First-principles data

C5H6AgN3O3 (space group P1, No. 1) by r2SCAN+rVV10 shifted to the HSE06 gap → refractive index at long wavelengths 1.81, electronic permittivity 3.26, refractive index at 589 nm 1.86, birefringence at long wavelengths 0.345, birefringence at 589 nm 0.390, Abbe number 21
Sc4Rh2Pd3 (space group P-3m1, No. 164) by r2SCAN → mean Bader basin volume (Sc) 10.4 Å³, mean Bader basin volume (Rh) 22.9 Å³, mean Bader basin volume (Pd) 21.5 Å³